Computed values

Formula, Space group, Case, Theory, Remark, Result, experiment
WNbCrN3, R32, -, PBEsol, -, mass per unit volume 10.60 g/cm^3; mean nearest-neighbor separation 2.124 angstrom; a-axis length 4.921 angstrom; c 16.61 angstrom; Nb-site bond length averaged over the 6 nearest neighbours 2.169 angstrom, -
hexagonal cadmium(II) telluride, -, relaxed from Cmc2_1, PBE, -, mass per unit volume 5.552 g/cm^3; mean nearest-neighbor separation 2.855 angstrom; a-axis length 4.658 angstrom; c 7.639 angstrom; minimum pair distance r_min around Cd sites 2.855 angstrom, "density = 5.9 g/cm³ (wurtzite, 300 K), a = 4.57, c = 7.47 Å (wurtzite, 298 K)"
Mn3IrN, Pm-3m, -0.5% biaxial strain in the (001) plane, PBEsol, doubtful, mass per unit volume 12.12 g/cm^3; mean nearest-neighbor separation 2.003 angstrom; minimum first-shell coordination distance d_min of Mn 1.847 angstrom; longest Mn–X distance (X = first-shell neighbor) 1.862 angstrom; strain along the (001) plane normal 0.294 %, -
rhombohedral gallium mononitride (GaN), R3̄m, -, PBEsol, -, mass per unit volume 5.860 g/cm^3; mean nearest-neighbor separation 1.744 angstrom; a-axis length 3.147 angstrom; c 16.60 angstrom; N-site bond length averaged over the 4 nearest neighbours 1.863 angstrom, GaN (P63mc): density = 6.15 g/cm³ (298 K)